DFT results

Within RPBE//rev-vdW-DF2, the reaction COH* → OH* + C* on Cu(111) is found to have an intrinsic activation energy of the surface step, from the adsorbed reactant of 2.30 eV.
Within r²SCAN, an O vacancy holding one H in amorphous Ga-Zn oxide (Ga:Zn = 1:5) (charge +1, with H bonded to Ga at 1.60 Å, Zn at 1.93 Å, and 2.77 Å from the nearest O) (remark: a learned potential made the glass; this method's wavenumbers just missed their lab check) is found to have a wavenumber of the stiffest harmonic H mode of 1696 cm^-1 and a QTAIM charge of H of -0.42 e.
The Mg<sub>Ga</sub>–F<sub>i</sub> center in hexagonal GaN (lowest-energy structure taken separately for each charge) was studied in r²SCAN (remark: not checked against measurements), where its P<sub>min</sub> (q = 0), lowest principal value of the elastic dipole tensor P<sub>ij</sub> (P > 0 for expansion) equals 11.8 eV, its P<sub>2</sub> (q = 0), elastic dipole tensor eigenvalue with P<sub>1</sub> ≤ P<sub>2</sub> ≤ P<sub>3</sub> (positive for expansion) equals 13.5 eV and its maximum eigenvalue of the elastic dipole tensor P<sub>ij</sub> for q = 0 (positive = expansive) equals 20.5 eV.
Within LAK + Boltzmann transport with a constant relaxation time, tetragonal HfNi<sub>2</sub>Si<sub>2</sub> (#139) (r2SCAN-relaxed structure) (remark: the same calculation in r2SCAN missed its lab check on Hall coefficients for a constant mean free path) is found to have an ordinary Hall effect (OHE) coefficient in a weak a-axis magnetic field at 295 K (negative for electrons) of 1.13 ×10⁻¹⁰ m³/C, a low-field ordinary R<sub>H</sub> (295 K, H ∥ c) of 0.295 ×10⁻¹⁰ m³/C and a direction-averaged initial slope dρ_H/dB of the ordinary Hall resistivity at 295 K (negative if electron-like) of 0.850 ×10⁻¹⁰ m³/C.
Within r²SCAN+rVV10, one Xe atom in amorphous silicon nitride with 20 at.% incorporated H (SiN:H, simulated as Si<sub>44</sub>N<sub>62</sub>H<sub>26</sub>) (static structure, most stable location in one simulation box, center-to-nearest-atom distance in undisturbed glass: 3.12 Å, shortest contact: Xe···H 3.12 Å) (remark: the glass is a bond-switching model) is found to have a rigid-host harmonic ω<sub>max</sub> of the guest of 50 cm^-1, a 2nd highest harmonic frequency of the guest (host atoms fixed) of 30 cm^-1 and a 3rd highest harmonic frequency of the guest (host atoms fixed) of 20 cm^-1.
gaseous HfCl4(NCMe) (name: (acetonitrile)tetrachlorohafnium) was studied in ωB97M-V//ωB97X-D3(BJ), where its Cl 3p contribution to the orbital from which the electron is removed in vertical ionisation equals 99 % and its RMS radius of the orbital vacated by vertical ionization equals 2.2 Å.
Within r²SCAN + T-matrix and Boltzmann transport, Cd<sub>Ga</sub> in zinc-blende GaAs (#216) (1×10²⁰ cm⁻³ of defects in the -1 charge state, neglecting phonon-carrier scattering) (remark: this method missed its lab check on dopants that give free carriers) is found to have a phonon thermal conductivity at room temperature with the defect's mass mismatch but unchanged force constants of 36.8 W/m-K.
Au(111) with adsorbed H<sub>2</sub>O and no other surface species or termination layer (not dissociated, surface concentration 0.86E14 cm-2) was studied in r²SCAN+rVV10 (remark: this method missed its lab check; the real surface's reconstruction is left out), where its electronic adsorption energy ΔE<sub>ads</sub>, exothermic negative equals -0.33 eV.